Simulation summary

r²SCAN+rVV10 run on amorphous SiO2 slab bearing 4.1 OH per square nanometer of surface, band of the antisymmetric C-H stretch of CH2 bonded to C and N (one mode per cell) at the reacting site after the step O-H* + (O)2Hf(NEtMe)2* → (O)3Hf(NEtMe)* + HNEtMe (earlier: Hf(NEtMe)4 binds at O-H and loses NEtMe as HNEtMe, then the grafted group loses NEtMe as HNEtMe to another O-H), 1.5 nm² supercell (remark: such values missed their lab check in r2SCAN+rVV10; one small patch, and a learned potential made the glass; the product may have lower forms) finished: ν̃_harm = 3030 cm-1, band position with Morse anharmonic correction = 2895 cm-1, harmonic band position after H → D exchange = 2244 cm-1
RPBE at r²SCAN's lattice run on zinc-blende GaAs (space group F-43m), Ga on As's site next to O on As's site, charge -1, Cs symmetry, local vibrational mode: the 2nd highest of 2 found about its light atoms finished: ω_harm (64-site cell, 1 k-point) = 368 cm-1
GGA-PBEsol run on Ru(0001) with a (2×2) O adlayer at quarter-monolayer coverage in hcp hollows, band of the rock of CH3 bonded to C (mixed with the C-C stretch of CH bonded to two C and Pt; the lower in wavenumber of 2 such; one mode per cell) at the reacting site after the step Pt(MeCp)Me3 → Pt(MeCp)Me2* + Me*, 1.0 nm² supercell (remark: such values missed their lab check in r2SCAN+rVV10; the product may have lower forms) finished: ν̃_harm = 939 cm-1
rev-vdW-DF2 run on β-phase Si3N4 (0001) surface with areal densities of 6.0 NH2/nm² and 6.0 NH/nm², band of the antisymmetric Si-N stretch of N bonded to two C and Si (mixed with the symmetric N-C stretch of CH3 bonded to N; one mode per cell) at the reacting site after the step N-H* + SiMe2(NMe2)2 → N-SiMe(NMe2)2* + CH4, 1.5 nm² supercell (remark: such values missed their lab check in r2SCAN+rVV10; the product may have lower forms) finished: ν̃_harm = 655 cm-1
r²SCAN+rVV10 run on bare α-Al2O3(0001), band of the rock of CH3 bonded to Si (the highest in wavenumber of 4 such; 3 modes per cell) at the reacting site after the step SiMe3Cl → SiMe3* + Cl*, 1.4 nm² cell (remark: such values missed their lab check in r2SCAN+rVV10; other bonds also changed, which the equation doesn't show; the product may have lower forms) finished: intensity-weighted mean harmonic frequency = 860 cm-1, harmonic band position after H → D exchange = 729 cm-1
r²SCAN+rVV10 run on amorphous InGaZnO4 slab bearing 6.9 OH per square nanometer of surface, band of the symmetric Si-Cl stretch of Cl bonded to Si (mixed with the skeletal bend at Si bonded to two Cl, O and Si; the 3rd highest in wavenumber of 3 such; one mode per cell) at the reacting site before the step O-Si(SiCl3)Cl2* + H2O → O-Si(SiCl3)Cl(OH)* + HCl (earlier: Si2Cl6 binds at O-H and loses Cl as HCl; SiCl3 = trichlorosilyl), 1.2 nm² supercell (remark: such values missed their lab check in r2SCAN+rVV10; one small patch, and a learned potential made the glass) finished: ν̃_harm = 368 cm-1, harmonic band position after H → D exchange = 366 cm-1
RPBE at r²SCAN's lattice run on CuAu-I ordered In0.5Ga0.5As (space group No. 115), C_As-H_i associate, In and Ga in alternate (001) planes (the real alloy is mostly random), charge 0, Cs symmetry, local vibrational mode: the 2nd highest of 6, a bend or wag of H across its bond to C (remark: the structure may be metastable in r2SCAN) finished: ω_harm (64-site cell, 1 k-point) = 812 cm-1
r²SCAN run on AlAs (aluminum arsenide), v_As-H_i associate, charge -1, Cs symmetry, local vibrational mode: the 4th highest of 5, mostly of atoms other than the defect's H, in a phonon gap (remark: its lab check passed, but had no case like this) finished: ν_harm = 289 cm-1, harmonic frequency with the defect's H replaced by D = 283 cm-1